When Ga on the Ge site (4-fold site) in La₂AgCu₄Ge₃ (lanthanum silver copper germanide) (P4̄m2) (1/12 substitution) is calculated with r2SCAN+SOC (remark: doubtful: it includes the strain energy of another functional's geometry), the substitution energy is 0.09 eV.